At the binary-encounter-Bethe (BEB) theory on Hartree-Fock orbitals with an ωB97M-V threshold level, gaseous SiH2(thf) (name: dihydrido(tetrahydrofuran)silicon) (remark: not checked against measurements) shows a 50 eV total electron ionisation (EI) cross-section of 15.0 Å², a 70 eV total electron ionisation (EI) cross-section of 15.6 Å², a 100 eV total electron ionisation (EI) cross-section of 15.0 Å², a 200 eV total electron ionisation (EI) cross-section of 11.8 Å², a 500 eV total electron ionisation (EI) cross-section of 6.83 Å² and a 1000 eV total electron ionisation (EI) cross-section of 4.13 Å².

At the binary-encounter-Bethe (BEB) theory on Hartree-Fock orbitals with an ωB97M-V threshold level, gaseous W(CO)3(NH3) (name: amminetricarbonyltungsten) (remark: not checked against measurements; Hartree-Fock's electronic state may differ from DFT's) shows a 50 eV total electron ionisation (EI) cross-section of 16.8 Å², a 70 eV total electron ionisation (EI) cross-section of 17.9 Å², a 100 eV total electron ionisation (EI) cross-section of 17.7 Å², a 200 eV total electron ionisation (EI) cross-section of 14.5 Å², a 500 eV total electron ionisation (EI) cross-section of 8.74 Å² and a 1000 eV total electron ionisation (EI) cross-section of 5.36 Å².